PBEsol run on SrSnO3 (space group R-3c) finished: crystallographic density D_x = 6.380 g/cm^3, ⟨d_NN⟩ = 2.145 Å, lattice constant a = 5.754 Å, c lattice constant = 13.85 Å, average of the 6 shortest interatomic distances from the Sn site = 2.060 Å; vs expt.: SrSnO3 (perovskite, Pnma): density = 6.434 g/cm³ (from unit-cell volume)
HSE06 run on ordered AlAs0.25Sb0.75 (space group Pmm2) finished: crystallographic density D_x = 4.118 g/cm^3, ⟨d_NN⟩ = 2.573 Å, lattice constant a = 4.278 Å, unit cell dimension b = 8.563 Å, c lattice constant = 6.034 Å, average distance from Al to its 4 nearest neighbors = 2.620 Å